Simulation summary

ScHfPtZn in F-43m / r2SCAN meta-GGA / wavelength at the reflectance minimum 520 nm / reflectivity at the bottom of the spectral dip 28 %